{"compound": "interface between C54 TiSi2(010) and Si(001)", "method": "DFT (r2SCAN)", "remark": "an idealized interface; this method failed its lab check", "electron barrier [eV]": 0.27, "hole barrier [eV]": 0.51}
{"compound": "PdSi/Si(111) interface, with S segregated at the interface", "method": "r2SCAN with HSE06 band edges", "remark": "this method failed its lab check", "electron barrier [eV]": 0.73, "hole barrier [eV]": 0.39}
{"compound": "PtSb/Si(100) interface", "method": "DFT (r2SCAN)", "interface energy [J/m²]": 0.18}
{"compound": "crystalline Nb3MoC4 on Al2O3, with 7 interfacial O atoms per nm²", "method": "DFT (r2SCAN)", "remark": "a learned potential made the glass", "work function of the parted electrode [eV]": 5.226}
{"compound": "film of hexagonal Ti3Se4(10-10) on cubic AgBr(110)", "method": "r2SCAN+rVV10 with HSE06 band edges", "remark": "this method failed a lab check: a barrier's change between two metals on one substrate", "electron barrier [eV]": 0.26, "hole barrier [eV]": 1.68}
{"compound": "rhombohedral MgPSe3(0001) on a rhombohedral MoS2(0001) substrate", "method": "r2SCAN+rVV10 with HSE06 band edges", "valence offset (film less substrate) [eV]": -0.91, "conduction offset (film less substrate) [eV]": 0.68}
{"compound": "Fm-3m Cu(100) on C2/c LuNbO4(010)", "method": "r2SCAN+rVV10", "shortest distance across [Å]": 2.05, "interface dipole [eV]": 0.57}
{"compound": "FeB4/β-Ga2O3(-201) interface", "method": "DFT (r2SCAN)", "interface energy [J/m²]": 0.26}
{"compound": "crystalline WC on HfSiO4", "method": "DFT (r2SCAN)", "remark": "a learned potential made the glass", "work function of the parted electrode [eV]": 4.207, "unrelaxed work of separation [J/m²]": 1.045}
{"compound": "K(110)–α-MoB-type MoB(110) interface", "method": "r2SCAN+rVV10", "work of separation [J/m²]": 1.20, "work of adhesion (at most twice the metal's surface energy) [J/m²]": 0.26, "contact angle [degrees]": 0, "spacing [Å]": 2.45}
{"compound": "Sc on In2AsP(001)", "method": "r2SCAN with HSE06 band edges", "remark": "this method failed a lab check: a barrier's change between two contacts on one III–V crystal; this method failed a lab check: a barrier's change between two nitrides or other such compounds on Si or Ge", "electron barrier [eV]": -0.27, "hole barrier [eV]": 1.02}
{"compound": "Pt(111)–Al2O3(01−12) (corundum type) interface", "method": "r2SCAN+rVV10", "remark": "this method failed a lab check: a work of adhesion's change between two substrates", "work of separation [J/m²]": 1.58, "work of adhesion (at most twice the metal's surface energy) [J/m²]": 1.58, "contact angle [degrees]": 104, "expt.": "Pt on Al2O3: work of adhesion 1.817 J/m² (solid metal, grain boundary groove)"}
{"compound": "largely disordered RhTi on HfO2, with 4.5 interfacial O atoms per nm²", "method": "DFT (r2SCAN)", "remark": "a learned potential made the glass; this method failed its lab check", "effective work function [eV]": 4.038}
{"compound": "GaN–Ge0.9Ta0.1O1.76N0.2 interface", "method": "r2SCAN with hybrid band edges", "remark": "a learned potential made the glass; this method failed a lab check: barrier for electrons", "electron barrier [eV]": 1.118}
{"compound": "tetragonal SnO(001) with a cubic GaP(100) overlayer", "method": "r2SCAN+rVV10", "work of separation [J/m²]": 0.66, "shortest distance across [Å]": 2.85, "interface dipole [eV]": 1.01}
{"compound": "hexagonal MoS2(0001) with a sulvanite-type Cu3TaTe4(110) overlayer", "method": "r2SCAN+rVV10", "work of separation [J/m²]": 0.28, "shortest distance across [Å]": 2.26, "interface dipole [eV]": -0.04}